Calculated properties

Compound; Case; Theory; Remark; E_ads (negative if bound) [eV]; E_ads − E_ads(clean surface), positive if weaker [eV]
H2O adsorbed on Si-terminated MnP-type RhSi(011) (axes b < a < c) precovered with 12.6 Si per nm²; 1.58 nm² cell; optB88-vdW//rev-vdW-DF2; "the same calculation in rev-vdW-DF2 missed its lab check on clean surfaces; the surface itself rearranges; the layer rearranges into a higher form than its reference, and a lower one may exist; the search may have missed a lower arrangement of the layer"; -0.45; 0.18